DFT results

Formula & Symmetry & Theory & Remark & Total magnetic moment per atom [μB/atom] \\
\hline
LiMnO$_{5}$V & C2, #5 & r2SCAN+U & - & 0.0 \\
La$_{2}$LiNbO$_{6}$ & R$\bar{3}$, #148 & r2SCAN & - & 0.0 \\
BrCl$_{2}$Sc$_{2}$ & C2/m, #12 & HSEsol & - & 0.0 \\
HgLi$_{3}$ & Pnma, #62 & r2SCAN & - & 0.0 \\
CrGa & Fd$\bar{3}$m, #227 & HSE06+D3 & - & 0.0 \\
AgCrS2 & R3m & r2SCAN+rVV10 & - & 0.0 \\
ClF$_{2}$Ho & P4$_{2}$/mnm, #136 & r2SCAN & 4f moments left out & 0.0 \\
CuLaZn$_{2}$ & Cmcm, #63 & PBE & - & 0.0 \\